Relaxed structures from a DFT study of W(NtBu)2(NMe2)2 adsorbed on bare GaAs(110)

They can include metastable forms and reference structures, such as a clean host or a free molecule. Learned potentials proposed many of the starting structures, and made any amorphous part.

A slab (As40C12Ga40H30N4W), relaxed in r2SCAN+rVV10 with the first 32 atoms held:
127
Lattice="13.8337 0 0 -4.6112 13.0425 0 0 0 32" pbc="T T F"
As 2.446 0.716 5
As 9.363 0.716 5
As 4.752 3.977 5
As 11.668 3.977 5
As 0.14 7.237 5
As 7.057 7.237 5
As 2.446 10.498 5
As 9.363 10.498 5
Ga 2.629 3.032 5.671
Ga 9.546 3.032 5.671
Ga -1.982 6.292 5.671
Ga 4.935 6.292 5.671
Ga 0.324 9.553 5.671
Ga 7.24 9.553 5.671
Ga -4.287 12.814 5.671
Ga 2.629 12.814 5.671
Ga 3.428 0.021 7.158
Ga 10.345 0.021 7.158
As 5.744 0.83 7.238
As 12.66 0.83 7.238
Ga 5.734 3.282 7.158
Ga 12.651 3.282 7.158
As 1.132 4.09 7.238
As 8.049 4.09 7.238
Ga 1.123 6.543 7.158
Ga 8.039 6.543 7.158
As 3.438 7.351 7.238
As 10.355 7.351 7.238
Ga 3.428 9.803 7.158
Ga 10.345 9.803 7.158
As -1.173 10.612 7.238
As 5.744 10.612 7.238
Ga 6.934 0.001 9.223
As 2.295 0.811 9.214
As 9.261 0.795 9.243
Ga 2.288 3.265 9.24
Ga 9.232 3.25 9.219
As 11.562 4.027 9.245
As 4.61 4.073 9.221
Ga -2.293 6.482 9.207
Ga 4.601 6.53 9.233
As 0.02 7.318 9.229
As 6.92 7.341 9.222
Ga 0.014 9.779 9.22
Ga 6.907 9.801 9.241
As 2.335 10.584 9.232
As 9.222 10.617 9.201
Ga 13.796 0.034 9.297
As 10.344 7.361 11.143
As 5.72 0.835 11.18
As 8.027 4.104 11.179
As 3.43 7.357 11.234
Ga 10.361 9.797 11.205
As -1.169 10.62 11.187
Ga 3.406 0.027 11.26
Ga 10.38 0.047 11.333
Ga 12.642 3.238 11.347
Ga 5.725 3.28 11.272
As 1.118 4.083 11.251
Ga 1.117 6.538 11.306
Ga 8.038 6.546 11.271
Ga 3.44 9.812 11.31
As 5.754 10.625 11.26
As 12.72 0.778 11.398
Ga -2.009 6.373 12.736
Ga 2.639 3.01 12.789
Ga 9.509 3.089 12.765
Ga 4.936 6.277 12.773
Ga 7.28 9.505 12.766
Ga 0.314 9.581 12.77
Ga 2.586 12.843 12.761
Ga -4.343 12.777 13.223
As 2.518 0.697 13.425
As 9.29 0.782 13.443
As 4.761 3.967 13.441
As 11.601 4.087 13.436
As 7.06 7.202 13.446
As 9.448 10.339 13.37
As 0.116 7.268 13.451
As 2.429 10.533 13.457
H 6.866 12.377 14.541
H 12.113 1.675 14.595
H -1.206 10.461 14.814
H -0.042 2.143 14.932
N 13.369 0.081 15.167
C 12.97 1.502 15.25
C 7.55 12.291 15.392
H 7.827 11.244 15.522
H -0.859 12.048 15.527
H 2.274 3.333 15.649
H 4.327 1.828 15.831
H -2.943 9.05 15.834
C -1.201 11.041 15.754
H 12.677 1.776 16.269
N -2.542 11.052 16.308
H 7.03 12.629 16.291
H -0.499 10.553 16.441
W -3.624 12.636 16.631
C 2.228 3.378 16.74
C -2.956 9.713 16.706
N 2.034 0.98 16.843
C 4.258 1.901 16.917
H 1.188 3.516 17.038
H 2.809 4.243 17.067
H 9.867 9.724 17.11
H 4.865 2.746 17.246
C 2.799 2.091 17.346
H 4.662 0.986 17.355
H -2.27 9.31 17.462
N 9.209 12.287 18.034
H 6.827 11.324 18.72
H 11.754 0.794 18.766
C 2.702 2.143 18.872
H 1.665 2.267 19.186
H 3.091 1.221 19.306
H 3.285 2.982 19.258
C 8.626 12.364 19.347
H 13.26 1.488 19.387
H 8.09 10.262 19.36
C 12.542 0.677 19.513
C 7.602 11.231 19.482
H -3.586 11.251 20.254
H -3.377 13.008 20.308
C -4.104 12.201 20.396
H 12.091 0.758 20.504
H 7.128 11.26 20.466
H 9.304 12.219 21.401

A slab (As40C12Ga40H30N4W), relaxed in r2SCAN+rVV10 with the first 32 atoms held:
127
Lattice="13.8337 0 0 -4.6112 13.0425 0 0 0 32" pbc="T T F"
As 2.446 0.716 5
As 9.363 0.716 5
As 4.752 3.977 5
As 11.668 3.977 5
As 0.14 7.237 5
As 7.057 7.237 5
As 2.446 10.498 5
As 9.363 10.498 5
Ga 2.629 3.032 5.671
Ga 9.546 3.032 5.671
Ga -1.982 6.292 5.671
Ga 4.935 6.292 5.671
Ga 0.324 9.553 5.671
Ga 7.24 9.553 5.671
Ga -4.287 12.814 5.671
Ga 2.629 12.814 5.671
Ga 3.428 0.021 7.158
Ga 10.345 0.021 7.158
As 5.744 0.83 7.238
As 12.66 0.83 7.238
Ga 5.734 3.282 7.158
Ga 12.651 3.282 7.158
As 1.132 4.09 7.238
As 8.049 4.09 7.238
Ga 1.123 6.543 7.158
Ga 8.039 6.543 7.158
As 3.438 7.351 7.238
As 10.355 7.351 7.238
Ga 3.428 9.803 7.158
Ga 10.345 9.803 7.158
As -1.173 10.612 7.238
As 5.744 10.612 7.238
Ga 6.911 0.014 9.241
As 2.327 0.804 9.226
As 9.233 0.815 9.231
Ga 2.329 3.263 9.214
As 4.649 4.065 9.239
As 11.511 4.06 9.207
Ga 4.617 6.523 9.225
Ga 11.514 6.513 9.235
As 0.002 7.329 9.223
As 6.939 7.323 9.232
Ga -0.002 9.786 9.23
Ga 6.925 9.774 9.222
As 2.317 10.599 9.229
As 9.25 10.572 9.231
Ga -4.6 13.03 9.216
Ga 9.181 3.278 9.284
Ga 10.399 0.004 11.248
As 5.727 0.849 11.238
As 12.688 0.823 11.196
Ga 12.637 3.275 11.238
As 1.1 4.097 11.153
As 10.358 7.32 11.247
As 3.418 7.374 11.196
As -1.166 10.614 11.227
As 5.753 10.604 11.209
Ga 3.418 0.027 11.306
Ga 5.739 3.311 11.34
As 8.068 4.093 11.328
Ga 1.116 6.544 11.28
Ga 8.025 6.53 11.31
Ga 3.432 9.821 11.29
Ga 10.365 9.769 11.293
Ga 2.526 3.026 12.741
Ga -1.942 6.264 12.797
Ga 4.878 6.31 12.774
Ga 7.24 9.547 12.781
Ga 0.332 9.552 12.788
Ga -4.316 12.797 12.812
Ga 2.589 12.8 12.799
Ga 9.48 3.193 13.132
As 9.328 0.766 13.293
As 11.788 3.94 13.408
As 4.605 4.006 13.431
As 9.381 10.457 13.429
As 2.42 0.724 13.456
As 0.167 7.239 13.456
As 7.002 7.245 13.458
As 2.456 10.494 13.473
H 6.346 11.616 14.439
H 12.875 0.479 14.456
H 7.117 2.262 14.643
H 6.953 4.026 14.681
N 8.904 3.326 15.078
H 8.709 5.439 15.103
C 7.44 3.17 15.155
C 6.306 11.817 15.525
C 12.68 0.392 15.56
H 10.292 4.82 15.65
C 9.218 4.647 15.665
N 11.295 0.138 15.82
H 5.284 11.623 15.846
H 8.707 12.62 15.923
H 12.998 1.343 15.983
W 9.986 1.628 16.028
H 6.99 11.117 16.022
H 7.107 3.117 16.196
H 8.873 4.685 16.702
H 1.999 12.273 16.681
H -1.169 4.704 16.833
N 8.692 0.832 16.902
H 6.021 0.87 16.999
N 10.979 2.653 17.05
H -0.218 3.237 17.08
C 6.508 0.002 17.447
C -0.882 3.952 17.57
H 4.009 11.383 17.9
C 7.887 0.381 18.003
C 11.711 3.248 18.134
H 10.593 5.11 18.225
H 1.259 12.662 18.245
H -0.327 4.442 18.373
H 12.714 1.372 18.57
H 7.319 2.389 18.601
C 3.947 12.194 18.627
C 10.836 4.267 18.873
C 7.756 1.493 19.047
H 4.957 12.442 18.956
C 12.129 2.128 19.096
H 9.906 3.805 19.207
H 8.739 1.751 19.445
H 11.247 1.645 19.519
H 3.371 11.845 19.486
H 11.368 4.65 19.746
H 7.119 1.17 19.872
H 12.732 2.535 19.911

A slab (As40C12Ga40H30N4W), relaxed in r2SCAN+rVV10 with the first 32 atoms held:
127
Lattice="13.8337 0 0 -4.6112 13.0425 0 0 0 32" pbc="T T F"
As 2.446 0.716 5
As 9.363 0.716 5
As 4.752 3.977 5
As 11.668 3.977 5
As 0.14 7.237 5
As 7.057 7.237 5
As 2.446 10.498 5
As 9.363 10.498 5
Ga 2.629 3.032 5.671
Ga 9.546 3.032 5.671
Ga -1.982 6.292 5.671
Ga 4.935 6.292 5.671
Ga 0.324 9.553 5.671
Ga 7.24 9.553 5.671
Ga -4.287 12.814 5.671
Ga 2.629 12.814 5.671
Ga 3.428 0.021 7.158
Ga 10.345 0.021 7.158
As 5.744 0.83 7.238
As 12.66 0.83 7.238
Ga 5.734 3.282 7.158
Ga 12.651 3.282 7.158
As 1.132 4.09 7.238
As 8.049 4.09 7.238
Ga 1.123 6.543 7.158
Ga 8.039 6.543 7.158
As 3.438 7.351 7.238
As 10.355 7.351 7.238
Ga 3.428 9.803 7.158
Ga 10.345 9.803 7.158
As -1.173 10.612 7.238
As 5.744 10.612 7.238
Ga 0.041 0.001 9.207
As 2.363 0.799 9.246
As 9.201 0.807 9.199
Ga 2.32 3.254 9.217
Ga 9.203 3.261 9.238
As 4.643 4.05 9.242
As 11.525 4.071 9.221
Ga 4.617 6.509 9.224
Ga 11.518 6.528 9.232
As 0.003 7.341 9.22
As 6.94 7.315 9.23
Ga -0.007 9.8 9.24
Ga 6.923 9.772 9.222
As 2.31 10.606 9.223
As 9.247 10.585 9.229
Ga 6.871 0.023 9.296
As 12.638 0.837 11.137
Ga 10.346 0.011 11.208
As 1.112 4.109 11.175
As 3.426 7.374 11.184
As 10.35 7.357 11.231
As 5.738 10.606 11.19
Ga 3.466 0.045 11.35
Ga 5.723 3.239 11.329
Ga 12.648 3.283 11.269
As 8.042 4.075 11.254
Ga 8.039 6.525 11.303
Ga 1.123 6.553 11.268
Ga 3.416 9.826 11.279
Ga 10.353 9.811 11.304
As -1.167 10.628 11.252
As 5.814 0.79 11.398
Ga -4.389 12.812 12.731
Ga 9.608 3.014 12.76
Ga 2.559 3.05 12.762
Ga -1.961 6.3 12.77
Ga 4.896 6.323 12.759
Ga 0.356 9.558 12.79
Ga 7.213 9.551 12.774
Ga 2.651 12.885 13.229
As 2.298 0.746 13.43
As 9.544 0.696 13.377
As 4.666 4.023 13.439
As 11.705 3.989 13.444
As 0.16 7.234 13.437
As 7.027 7.232 13.445
As 9.33 10.51 13.444
As 2.49 10.45 13.452
H 4.784 1.222 14.442
H 6.891 2.487 14.526
H 5.699 10.879 14.6
H 0.167 12.526 14.815
C 5.148 0.458 15.132
N 6.626 0.463 15.134
C 7.095 1.85 15.393
H 8.169 1.855 15.588
H -0.122 9.641 15.592
H 4.951 9.626 15.598
H 6.721 9.807 15.605
C 5.771 10.345 15.554
H 2.256 8.661 15.739
H 6.74 12.927 15.655
H 4.737 0.689 16.123
H 6.566 2.275 16.252
H 7.788 11.865 16.619
N 4.426 12.051 16.637
C 6.822 12.374 16.592
C -0.211 9.516 16.673
C 5.685 11.353 16.704
C 2.119 8.569 16.817
W 2.7 12.363 16.77
H -0.636 8.529 16.864
H 1.716 7.577 17.032
N 1.673 10.962 17.023
H -0.894 10.278 17.052
H 3.093 8.666 17.299
C 1.166 9.65 17.332
H 11.391 0.043 17.419
C 5.768 10.618 18.047
H 4.958 9.892 18.132
H 6.722 10.094 18.133
H 8.99 1.296 18.229
N 7.072 0.443 18.335
H 0.528 12.799 18.788
C 8.118 1.297 18.879
C 1.027 9.538 18.855
H 5.684 11.329 18.871
H 7.754 2.326 18.975
H 0.63 8.557 19.124
C 5.908 0.4 19.208
H 0.349 10.303 19.238
H 5.494 1.407 19.334
H 2 9.665 19.333
H 8.418 0.952 19.876
H 6.183 0.023 20.202

A slab (As40C12Ga40H30N4W), relaxed in r2SCAN+rVV10 with the first 32 atoms held:
127
Lattice="13.8337 0 0 -4.6112 13.0425 0 0 0 32" pbc="T T F"
As 2.446 0.716 5
As 9.363 0.716 5
As 4.752 3.977 5
As 11.668 3.977 5
As 0.14 7.237 5
As 7.057 7.237 5
As 2.446 10.498 5
As 9.363 10.498 5
Ga 2.629 3.032 5.671
Ga 9.546 3.032 5.671
Ga -1.982 6.292 5.671
Ga 4.935 6.292 5.671
Ga 0.324 9.553 5.671
Ga 7.24 9.553 5.671
Ga -4.287 12.814 5.671
Ga 2.629 12.814 5.671
Ga 3.428 0.021 7.158
Ga 10.345 0.021 7.158
As 5.744 0.83 7.238
As 12.66 0.83 7.238
Ga 5.734 3.282 7.158
Ga 12.651 3.282 7.158
As 1.132 4.09 7.238
As 8.049 4.09 7.238
Ga 1.123 6.543 7.158
Ga 8.039 6.543 7.158
As 3.438 7.351 7.238
As 10.355 7.351 7.238
Ga 3.428 9.803 7.158
Ga 10.345 9.803 7.158
As -1.173 10.612 7.238
As 5.744 10.612 7.238
Ga 6.91 0.013 9.242
As 2.328 0.804 9.226
As 9.232 0.815 9.23
Ga 2.329 3.263 9.214
As 4.649 4.065 9.239
As 11.51 4.059 9.207
Ga 4.617 6.523 9.225
Ga 11.514 6.513 9.235
As 0.001 7.329 9.223
As 6.939 7.322 9.232
Ga -0.002 9.787 9.231
Ga 6.925 9.773 9.221
As 2.317 10.599 9.229
As 9.25 10.572 9.231
Ga -4.6 13.03 9.216
Ga 9.18 3.278 9.284
Ga 10.402 0.001 11.243
As 5.725 0.849 11.238
As 12.688 0.824 11.196
Ga 12.635 3.276 11.239
As 1.097 4.097 11.152
As 10.358 7.319 11.247
As 3.417 7.375 11.195
As -1.167 10.614 11.228
As 5.753 10.602 11.208
Ga 3.415 0.027 11.308
Ga 5.737 3.311 11.341
As 8.066 4.094 11.326
Ga 1.116 6.544 11.279
Ga 8.024 6.531 11.311
Ga 3.431 9.821 11.29
Ga 10.365 9.768 11.293
Ga 2.522 3.026 12.741
Ga -1.942 6.264 12.797
Ga 4.877 6.31 12.774
Ga 7.239 9.546 12.782
Ga 0.332 9.552 12.788
Ga -4.319 12.796 12.815
Ga 2.586 12.8 12.799
Ga 9.48 3.196 13.129
As 9.325 0.769 13.281
As 11.787 3.941 13.41
As 4.6 4.006 13.43
As 9.38 10.456 13.429
As 2.416 0.724 13.458
As 0.168 7.239 13.456
As 7.001 7.243 13.459
As 2.456 10.494 13.474
H 6.305 11.591 14.425
H 12.842 0.447 14.46
H 7.098 2.28 14.62
H 6.957 4.046 14.663
C 7.429 3.182 15.136
N 8.894 3.32 15.071
H 8.724 5.434 15.112
C 6.266 11.786 15.513
C 12.642 0.358 15.563
C 9.22 4.632 15.67
H 10.296 4.793 15.663
N 11.257 0.104 15.817
H 5.245 11.591 15.835
H 8.667 12.585 15.928
H 12.959 1.309 15.99
W 9.948 1.598 16.015
H 6.949 11.082 16.005
H 7.088 3.13 16.175
H 1.831 12.409 16.585
H 8.869 4.665 16.705
N 8.632 0.807 16.859
H -1.276 4.717 16.857
H 5.965 1.028 16.973
H -0.287 3.267 17.034
N 10.933 2.61 17.058
C 6.394 0.111 17.381
C -0.953 3.951 17.563
H 3.772 11.335 17.76
C 7.797 0.373 17.945
C 11.672 3.202 18.138
H 1.123 12.782 18.168
H 10.507 5.029 18.298
H -0.389 4.432 18.365
H 12.741 1.348 18.51
C 3.771 12.12 18.517
H 7.376 2.393 18.615
H 4.797 12.284 18.849
C 10.787 4.179 18.92
C 7.747 1.453 19.028
C 12.143 2.073 19.065
H 9.878 3.683 19.263
H 8.746 1.624 19.432
H 3.175 11.78 19.367
H 11.284 1.551 19.491
H 7.088 1.147 19.844
H 11.328 4.557 19.79
H 12.748 2.478 19.878

The free adsorbate (C12H30N4W), relaxed in r2SCAN+rVV10:
47
C12H30N4W
W -0.078 -0.403 -0.646
C 1.857 2.055 1.489
C 1.777 2.089 -0.039
C 3.189 2.052 -0.636
C 1.051 3.36 -0.496
N 1.051 0.949 -0.522
H 2.356 1.142 1.819
H 0.853 2.072 1.917
H 2.413 2.916 1.869
H 3.14 2.064 -1.726
H 3.77 2.915 -0.303
H 3.706 1.143 -0.324
H 0.039 3.381 -0.089
H 0.983 3.387 -1.585
H 1.584 4.252 -0.158
C -2.206 0.466 2.449
C -1.477 -0.851 2.159
C -0.305 -1.028 3.13
C -2.451 -2.027 2.298
N -0.979 -0.829 0.812
H -1.518 1.307 2.343
H -3.027 0.605 1.745
H -2.611 0.469 3.464
H 0.23 -1.953 2.908
H 0.393 -0.196 3.032
H -0.663 -1.069 4.161
H -3.281 -1.916 1.598
H -2.854 -2.076 3.311
H -1.941 -2.967 2.081
C -2.814 -0.306 -1.979
N -1.417 0.08 -2
C -1.102 0.893 -3.16
H -3.072 -0.909 -2.86
H -3.036 -0.886 -1.086
H -3.462 0.583 -1.989
H -1.286 0.34 -4.091
H -0.057 1.199 -3.143
H -1.727 1.797 -3.183
C 2.279 -1.925 -1.819
N 0.981 -1.971 -1.176
C 0.541 -3.334 -0.946
H 2.604 -0.895 -1.949
H 2.249 -2.409 -2.805
H 3.031 -2.456 -1.217
H -0.419 -3.347 -0.433
H 1.27 -3.881 -0.331
H 0.433 -3.879 -1.894
